Computed values

[r2SCAN+rVV10] isolated slab with 8 metal-atom layers built from bulk ferroelectric Pca21 ZrO2 in the (011) orientation, c as the polar axis, biaxial strain of -3%, no adsorbates (remark: this method missed its lab check; it may have no barrier to the lower form; only metastable): relative change in interlayer spacing from the bulk value for cation layers 7 and 8 (layer 1 at the positive face of the polarisation) = -13.4 %
[r2SCAN+rVV10] isolated slab with 12 metal-atom layers built from bulk ferroelectric Pca21 Hf0.5Zr0.5O2 in the (011) orientation, c-axis polarization, alternating hafnium and zirconium planes, uncovered surfaces (remark: this method missed its lab check; it may have no barrier to the lower form; only metastable): relative change in interlayer spacing from the bulk value for cation layers 7 and 8 (layer 1 at the positive face of the polarisation) = -0.2 %, relative change in interlayer spacing from the bulk value for cation layers 8 and 9 (layer 1 at the positive face of the polarisation) = 3.3 %, relative change in interlayer spacing from the bulk value for cation layers 9 and 10 (layer 1 at the positive face of the polarisation) = -4.4 %, relative change in interlayer spacing from the bulk value for cation layers 10 and 11 (layer 1 at the positive face of the polarisation) = 10.1 %, relative change in interlayer spacing from the bulk value for cation layers 11 and 12 (layer 1 at the positive face of the polarisation) = -16.1 %